Compound; Symmetry; Theory; Result
Ba2Pd4AgSb3; P-4m2; r²SCAN; "unscreened intraband plasma energy 3.89 eV; smallest principal value of unscreened ħω_p 2.91 eV; first (lowest) plasmon energy 11.72 eV; −ε1/ε2 at 633 nm 0.13; solar absorptance of an opaque sample 48 %; luminous transmittance of a 10 nm thick film 46 %"
Hf6RuIr5; P2/m; r²SCAN; "absorption cross section per unit volume of a small sphere in water from 400 to 700 nm 14 μm²/μm³; absorption cross section per unit volume of a small sphere in water from 700 to 1350 nm 4.9 μm²/μm³"
Rh4AgGa5; P4/mmm; r²SCAN; "reflectivity at 450 nm 47 %; reflectivity at 550 nm 53 %; reflectivity at 633 nm 59 %; reflectivity at 650 nm 59 %"
Ni5Ga3; Pbam; r²SCAN; "ε2 at 0.5 eV excluding the intraband (Drude) term 56; ε2 at 0.75 eV excluding the intraband (Drude) term 82; ε2 at 1 eV excluding the intraband (Drude) term 64; ε2 at 1.25 eV excluding the intraband (Drude) term 40; ε2 at 1.5 eV excluding the intraband (Drude) term 27; ε2 at 2 eV excluding the intraband (Drude) term 17"
Sr4SeS3; Pm-3m; r2SCAN+rVV10; "shortest Sr–S bond length 3.04 Å; shortest Sr–Se bond length 3.04 Å"
K4MgPu3O12; Im-3m; r2SCAN+U; magnetic polarization J 0.24 T
Hg9(AsO4)4; R3c; r²SCAN; "number of electrons in occupied 5d states per Hg atom 9.9; occupied Hg 5d band centre relative to the VBM -5.27 eV; number of electrons in occupied 4s states per As atom 0.5; occupied As 4s band centre relative to the VBM -8.59 eV; number of electrons in occupied 4p states per As atom 1.2; occupied As 4p band centre relative to the VBM -4.60 eV"
Am2Bi; I4/mmm; r2SCAN+rVV10; ΔEf -0.8 eV atom⁻¹